Ba3Sc2Bi4 (C2/m)
functional: r2SCAN meta-GGA
volume per atom: 40 Å^3/atom

Ru4Mn2Sc3Hf3 (No. 139)
functional: DFT (PBEsol)
mass density: 10.22 g cm⁻³
average distance from each atom to its closest neighbor: 2.739 Å
unit cell dimension a: 4.491 Å
lattice constant c: 19.09 Å
average nearest-neighbor distance around Sc (CN = 14): 2.934 Å
average nearest-neighbor distance around Hf (CN = 14): 2.934 Å

YZr5Zn6 (Immm), neutral Zn vacancy (next to 1 Y, 6 Zn and 7 Zr), 24-atom cell, from the pure elements
functional: HSE06 hybrid DFT
remark: doubtful: it includes the strain energy of another functional's geometry
E_form: 2.0 eV

SnCoY (No. 62), (100) surface, 7.2 Å film
functional: EV93
N(E) within ~0.2 eV of E_F: 0.627 states/eV per atom

Y3IrPd2Al3 (P31m), neutral Y-on-Al antisite, 27-atom cell
functional: DFT (PBEsol)
N(E) within ~0.4 eV of E_F: 0.699 states/eV per atom

PdCoSi (No. 129), (100) surface, 3.5 Å film
functional: r2SCAN meta-GGA
theoretical VBM–CBM gap: 0.0 eV

Zn2PdMg4 (No. 166), (0001) surface, 14.4 Å film
functional: HISS
remark: doubtful: it includes the strain energy of another functional's geometry
surface energy: 0.7 J/m2

HfNbCSn (No. 186), (11-20) surface, 8.1 Å film
functional: r2SCAN meta-GGA
average distance from each atom to its closest neighbor: 2.333 Å
extent of the slab's atomic coordinates along the surface normal: 6.826 Å
closest atom–atom distance: 2.081 Å

KBiSe2 (R3m), (11-20) surface, 4.2 Å film
functional: PBEsol+D3(BJ)
ionization potential (IP): 4.5 eV

Hf3Mn2Ir (P4/mmm)
functional: DFT (PBEsol)
N(E) within ~0.4 eV of E_F: 0.806 states/eV per atom
spin polarisation near the Fermi level: -24.53 %
largest on-site spin moment: 0.375 μB

Ni4MnGe (No. 12), (100) surface, 3.7 Å film
functional: DFT (PBEsol)
E_vac − E_F: 4.4 eV

Fe2Sb3 (No. 167)
functional: r2SCAN meta-GGA
total magnetic moment per atom: 0.5 μ_B/atom

HgGeSe (No. 156), Cd(Hg) defect, 1 in 9
functional: optB88-vdW
remark: doubtful: it includes the strain energy of another functional's geometry
ΔE_sub: 0.2 eV

InPt2ScSr (No. 119), Mg(In) defect, 1 in 5
functional: HSE06 hybrid DFT
N(E) within ~0.4 eV of E_F: 0.481 states/eV per atom

NaLi2Sb (Fm-3m), (110) surface, 7.2 Å film
functional: MS0
theoretical VBM–CBM gap: 0.8 eV

BiAsSe3 (R3m), sheet, 2 layers
functional: mBEEF
remark: doubtful
ionization potential (IP): 6.0 eV